Computed values

Q: What does HSE06 on r²SCAN geometries give for an In atom (neighbours O at 2.05, 2.07 and 2.14 Å; nearest metal Zn at 3.25 Å; 3.18 Å from the defect) with the most spin in its sphere at an O vacancy holding one H (charge 0; as H on metal; the missing O was bonded to 2 Ga and 2 Zn; nearest metals Ga at 1.7 Å, Zn at 2.5 Å, Ga at 2.9 Å, In at 3.3 Å and Zn at 3.5 Å) in amorphous InGaZnO4 of low density (5.24 g/cm³) (remark: not checked against measurements; a learned potential made the glass; this method's Ga and In couplings were 30 to 70% too small in two measured radicals; the isotropic part lacks core polarization; this form is never the stable one in HSE06)?
A: The isotropic ¹¹⁵In HFCC is 5869 MHz, the principal ¹¹⁵In hyperfine coupling constant of least magnitude is 5760 MHz, the second-strongest principal hyperfine coupling to the indium-115 nucleus is 5762 MHz and the largest-magnitude principal value of the ¹¹⁵In hyperfine tensor is 6085 MHz.